Crystal; Space group; Theory; Highest polar longitudinal frequency [cm-1]
triclinic Zn2FeP2O8; P-1; r2SCAN+U and HSE06; 1294